DFT results

Ag1 Ir1 La2 Pd1 [P4/nmm] / r²SCAN / resistivity times mean free path along worst axis: 46.3 ×10⁻¹⁶ Ω m²
Al1 Pd3 Ti1 [Cmcm] / r²SCAN / mean Bader charge (Ti): 1.55 e / mean Bader charge (Pd): -1.09 e / mean Bader charge (Al): 1.71 e
Pd2Pt4Ag [C2/m] / r²SCAN / reflectance (450 nm): 68 % / reflectance (550 nm): 73 % / reflectance (633 nm): 76 % / reflectance (650 nm): 76 %
Cu1 F6 Fr2 Tl1 [Fm-3m] / r²SCAN / sizes of spin moments (with spin-orbit coupling, Cu): 1.14 μB